r²SCAN with HSE06 band edges predicts that Zr-site Cr in HZO (Cmmm) (under the most favourable growth conditions for the dopant, Δμ_Cr = -4.49 eV and Δμ_Zr = -9.04 eV relative to the elemental phases) (remark: the host itself is unstable; the chemical potentials are unsure; not checked against measurements) has a formation energy with Fermi level at valence band top (charge +2) of -0.85 eV, a formation energy with Fermi level at valence band top (charge +1) of -0.03 eV, a formation energy with Fermi level at valence band top (charge 0) of 1.09 eV, a formation energy with Fermi level at valence band top (charge -1) of 2.75 eV, a formation energy with Fermi level at valence band top (charge -2) of 7.44 eV and a formation energy with Fermi level in mid gap of 0.10 eV.